Calculated properties

Au substituting for Si at the Σ13 (510)[001] symmetric tilt grain boundary in diamond-cubic Si, substituting on the most open Si site, charge 0, one solute atom per 1.51 nm² / DFT-r2SCAN (remark: not checked against measurements) / E$_{seg}$ relative to a substitutional site in bulk Si (negative if bound): -0.81 eV